Simulation summary

Compound, Space group, Case, Functional, Cell volume per atom [Å3/atom]
Cs2RuBr5Cl, I4mm, -, GGA-PBEsol, 32
ordered In₀.₅Al₀.₂₅Ga₀.₂₅S, "C2, monoclinic", -, PET-OMat-S+D3(BJ) (machine-learned potential), 23
ZnNi2Si2, I4/mmm, -, PET-OMat-S (machine-learned potential), 14
ZrSi₂CGe₂, "Imm2, orthorhombic", +1.5% biaxial strain parallel to (100), r²SCAN, 19
LiNbOsGe, "F4̄3m, cubic", -, N12, 14
SnGe5C2, R3m, -1.5% biaxial strain in the (0001) plane, PET-OMAD-S (machine-learned potential), 18
Li₂Ba₂ZrS₅, "C2/m, monoclinic", -, WC, 23
BaSrC2O6, Pm, -, r²SCAN, 15
BiTeF, "P6₃mc, hexagonal", -, PET-MAD-S 1.6 (machine-learned potential), 28
cubic double perovskite strontium aluminum tantalate, -, external pressure of 10 GPa, AM05, 11
K₄OI₂, "I4/mmm, tetragonal", -, r²SCAN, 35
Ca₂PdSe, "R3̄m, rhombohedral", -, r²SCAN, 26